Computed values

## a-InGaZnO4 at a low density of 4.75 g/cm³, Zn atom (neighbours O at 1.91, 1.93, 2.00 and 2.02 Å; nearest metal Ga at 2.75 Å; 4.55 Å from the defect) at an O vacancy (charge +1; the missing O was bonded to 2 In and 1 Ga; nearest metals Ga at 1.8 Å, In at 2.1 Å, Zn at 3.3 Å, In at 3.5 Å and In at 3.7 Å)
HSE06 on r2SCAN geometries results
remark: not checked against measurements; a learned potential made the glass; the isotropic part lacks core polarization; this form is never the stable one in HSE06
isotropic ⁶⁷Zn hyperfine coupling constant: 16.0 MHz
⁶⁷Zn HFC tensor principal value of least magnitude: 14.6 MHz
principal value of A(⁶⁷Zn) with the second-largest magnitude: 15.5 MHz
⁶⁷Zn hyperfine principal value (largest in magnitude): 18.0 MHz